According to r2SCAN meta-GGA, an O atom (bonded to 4 Zn; 3.72 Å from the defect) at an O vacancy with one H 3.9 Å away (charge -1; as H on metal; the missing O was bonded to 1 Ga and 3 Zn; the metals nearest to the vacant site are Zn at 1.5 Å, Zn at 1.6 Å, Zn at 1.8 Å, Zn at 2.0 Å and Zn at 3.3 Å) in amorphous Ga-Zn oxide (Ga:Zn = 1:2) (remark: not checked against measurements; a learned potential made the glass; metals trap two of the electrons, and in HSE06 such forms are almost never as stable as charge +1; without the cell's charged background, about 0.2 eV higher per unit of positive charge; with the core hole its sign may differ) has an initial-state contribution to the O 1s binding energy shift from the average over O atoms in the defect-free film of 0.13 eV and an initial-state oxygen 1s core-electron binding energy minus that of the same atom without the defect of -0.06 eV.